Calculated properties

## Y4NiRh (C2/c)
DFT (r2SCAN) results
remark: elastically unstable
second-order elastic constant C46: 4.3 GPa

## hafnium titanium nitride (Hf2TiN2) (C2/m)
DFT (r2SCAN) results
second-order elastic constant C11: 446 GPa
second-order elastic constant C12: 101 GPa
second-order elastic constant C13: 123 GPa
second-order elastic constant C22: 410 GPa
second-order elastic constant C23: 144 GPa
second-order elastic constant C33: 374 GPa

## Ti-Co-Sn compound Ti2Co3Sn2 (R3m)
DFT (r2SCAN) results
second-order elastic constant C11: 248 GPa
second-order elastic constant C12: 116 GPa
second-order elastic constant C13: 91.8 GPa
second-order elastic constant C33: 256 GPa
second-order elastic constant C44: 74.7 GPa
second-order elastic constant C14: -8.2 GPa

## CuGaTeSe (I2_12_12_1)
r²SCAN+rVV10 results
second-order elastic constant C44: 40.2 GPa
second-order elastic constant C55: 39.2 GPa
second-order elastic constant C66: 41.3 GPa